With r²SCAN, we obtain for Ni3InSnSe2 (space group R-3m) a computed band gap of 0.00 eV.

With r2SCAN-L, we obtain for bismuth metasilicate (space group Cmc2_1) a computed band gap of 3.01 eV.

With evGW@r2SCAN, we obtain for LiSc2NbO6 (space group R3) a computed band gap of 6.54 eV.

With r2SCAN+SOC, we obtain for Sn3Mo4Sc4Ge (space group I4mm) a computed band gap of 0.00 eV.

Calculations on Au4SrBaO4 (space group I-4m2) with HSE yield a computed band gap of 2.51 eV.

Calculations on Ga2S2Se (space group Imm2) with r2SCANh yield a computed band gap of 1.70 eV.

With HSE, we obtain for Nb2TiBaO8 (space group C2/m) a computed band gap of 4.58 eV.

Calculations on La3CoSn (space group Pm-3m) (+1.6% biaxial strain in the (111) plane) with LDA yield a computed band gap of 0.00 eV.

Calculations on GeSb2Se4 (space group R-3m) (-2.25% uniaxial strain along [0001], other dimensions held) with TASK yield a computed band gap of 0.49 eV.

Calculations on Be4Se3O (space group P-43m) (ε_[110] = +1%, uniaxial) with SOGGA11-X yield a computed band gap of 4.38 eV.

With r2SCAN+SOC, we obtain for Rh3Sc (space group Pm-3m) a computed band gap of 0.00 eV.

With optB88-vdW, we obtain for RuSc4Mg3 (space group P4/mmm) a computed band gap of 0.00 eV.